Simulation summary

| formula | space group | functional | C44 [GPa] | largest normal-mode wavenumber at the simulation cell's Brillouin-zone center [1/cm] | ν_H | polycrystalline longitudinal sound velocity [km s⁻¹] | v_t (polycrystal) [km s⁻¹] | Debye temperature derived from elastic moduli [K] |
|---|---|---|---|---|---|---|---|---|
| NaAgCdGeSe4 | I-4 | GGA-PBEsol | 11.69 | 269.8 | 0.392 | 3.276 | 1.382 | 155.4 |